First-principles data

formula  space group  system  theory  remark  result
ruthenium monosilicide (RuSi)  Pm-3m  boron hopping between interstitial positions  PBEsol + harmonic transition-state theory on rescaled r2SCAN geometries and vibrations  not checked against measurements; most of the impurity would be trapped at vacancies, so a measured diffusivity would be lower  log10 diffusivity (m²/s, T = 100 °C) -27.7; log10 diffusivity (m²/s, T = 400 °C) -18.0; log10 diffusivity (m²/s, T = 800 °C) -13.6; Arrhenius activation energy E_a of diffusion at 400 °C 1.61 eV; log10 of the diffusion pre-exponential factor D_0 (m²/s) at 400 °C -6.0
TaN  P-6m2  O migration by the interstitial mechanism, in the fastest direction, along [001]  PBEsol + harmonic transition-state theory on rescaled r2SCAN geometries and vibrations  not checked against measurements; a lower path may have been missed; most of the impurity would be trapped at vacancies, so a measured diffusivity would be lower  log10 diffusivity (m²/s, T = 100 °C) -53.6; log10 diffusivity (m²/s, T = 400 °C) -32.4; log10 diffusivity (m²/s, T = 800 °C) -22.5; Arrhenius activation energy E_a of diffusion at 400 °C 3.54 eV; log10 of the diffusion pre-exponential factor D_0 (m²/s) at 400 °C -5.9
copper dialuminide (CuAl2)  I4/mcm  boron hopping between interstitial positions, slowest diffusion direction, parallel to the (001) plane  PBEsol + harmonic transition-state theory on rescaled r2SCAN geometries and vibrations  not checked against measurements  log10 diffusivity (m²/s, T = 100 °C) -28.0; log10 diffusivity (m²/s, T = 400 °C) -18.4; log10 diffusivity (m²/s, T = 800 °C) -13.9; Arrhenius activation energy E_a of diffusion at 400 °C 1.60 eV; log10 of the diffusion pre-exponential factor D_0 (m²/s) at 400 °C -6.4
Au  Fm-3m  H migration by the interstitial mechanism, no tunneling  r2SCAN + harmonic transition-state theory  this method missed its lab check on activation energies  log10 diffusivity (m²/s, T = 100 °C) -8.3; log10 diffusivity (m²/s, T = 400 °C) -7.6; log10 diffusivity (m²/s, T = 800 °C) -7.4; Arrhenius activation energy E_a of diffusion at 400 °C 0.10 eV; log10 of the diffusion pre-exponential factor D_0 (m²/s) at 400 °C -6.9
titanium trialuminide (TiAl3)  I4/mmm  boron hopping between interstitial positions, slowest direction, parallel to [001]  PBEsol + harmonic transition-state theory on rescaled r2SCAN geometries and vibrations  not checked against measurements  log10 diffusivity (m²/s, T = 100 °C) -30.4; log10 diffusivity (m²/s, T = 400 °C) -19.1; log10 diffusivity (m²/s, T = 800 °C) -13.9; Arrhenius activation energy E_a of diffusion at 400 °C 1.87 eV; log10 of the diffusion pre-exponential factor D_0 (m²/s) at 400 °C -5.1
ditantalum nitride (Ta2N)  P-31m  fluorine hopping between interstitial positions, slowest direction, parallel to [001]  RPBE + harmonic transition-state theory on rescaled r2SCAN geometries and vibrations  not checked against measurements; most of the impurity would be trapped at vacancies, so a measured diffusivity would be lower; reaching this path from the most stable site may cost more  log10 diffusivity (m²/s, T = 100 °C) -21.2; log10 diffusivity (m²/s, T = 400 °C) -14.5; log10 diffusivity (m²/s, T = 800 °C) -11.4; Arrhenius activation energy E_a of diffusion at 400 °C 1.11 eV; log10 of the diffusion pre-exponential factor D_0 (m²/s) at 400 °C -6.2
ruthenium dioxide (RuO2)  P4_2/mnm  hydrogen hopping between interstitial positions, without tunneling correction, fastest diffusion direction [001]  r2SCAN+rVV10 + harmonic transition-state theory on rescaled r2SCAN geometries and vibrations  not checked against measurements; run without spin, though r2SCAN would give the crystal moments  log10 diffusivity (m²/s, T = 100 °C) -16.4; log10 diffusivity (m²/s, T = 400 °C) -11.8; log10 diffusivity (m²/s, T = 800 °C) -9.6; Arrhenius activation energy E_a of diffusion at 400 °C 0.78 eV; log10 of the diffusion pre-exponential factor D_0 (m²/s) at 400 °C -5.9
ruthenium (Ru)  P6_3/mmc  carbon hopping between interstitial positions, fastest direction: [001]  r2SCAN+rVV10 + harmonic transition-state theory on rescaled r2SCAN geometries and vibrations  the same calculation in r2SCAN missed its lab check on diffusivities  log10 diffusivity (m²/s, T = 100 °C) -26.4; log10 diffusivity (m²/s, T = 400 °C) -17.4; log10 diffusivity (m²/s, T = 800 °C) -13.2; Arrhenius activation energy E_a of diffusion at 400 °C 1.50 eV; log10 of the diffusion pre-exponential factor D_0 (m²/s) at 400 °C -6.1
added hydrogen atom in amorphous Pd80Si20  -  averaged over structural models, excluding tunneling  RPBE + harmonic transition-state theory on rescaled r2SCAN geometries and vibrations  the same calculation in r2SCAN missed its lab check on diffusion barriers; for H in metallic glasses such barriers are mostly above the measured ones; a learned potential made the glass; may be off by several orders of magnitude  base-10 logarithm of the diffusivity in m²/s at 25 °C -12.7; base-10 logarithm of the diffusivity in m²/s at 100 °C -11.5; base-10 logarithm of the diffusivity in m²/s at 400 °C -9.4
rhodium silicide (RhSi)  Pnma  oxygen hopping between interstitial positions, fastest direction: [010]  RPBE + harmonic transition-state theory on rescaled r2SCAN geometries and vibrations  not checked against measurements; rough, as the barrier is comparable to kT  log10 diffusivity (m²/s, T = 100 °C) -8.1; log10 diffusivity (m²/s, T = 400 °C) -7.3; log10 diffusivity (m²/s, T = 800 °C) -7.0; Arrhenius activation energy E_a of diffusion at 400 °C 0.12 eV; log10 of the diffusion pre-exponential factor D_0 (m²/s) at 400 °C -6.4
vanadium disilicide (VSi2)  P6_222  hydrogen hopping between interstitial positions, without tunneling correction, fastest diffusion direction [001]  PBEsol + harmonic transition-state theory on rescaled r2SCAN geometries and vibrations  not checked against measurements  log10 diffusivity (m²/s, T = 100 °C) -11.3; log10 diffusivity (m²/s, T = 400 °C) -9.1; log10 diffusivity (m²/s, T = 800 °C) -8.1; Arrhenius activation energy E_a of diffusion at 400 °C 0.37 eV; log10 of the diffusion pre-exponential factor D_0 (m²/s) at 400 °C -6.3
added hydrogen atom in amorphous Ta2N  -  averaged over structural models, excluding tunneling  RPBE + harmonic transition-state theory on rescaled r2SCAN geometries and vibrations  not checked against measurements; for H in metallic glasses such barriers are mostly above the measured ones; a learned potential made the glass; may be off by several orders of magnitude  base-10 logarithm of the diffusivity in m²/s at 25 °C -20.2; base-10 logarithm of the diffusivity in m²/s at 100 °C -17.5; base-10 logarithm of the diffusivity in m²/s at 400 °C -12.5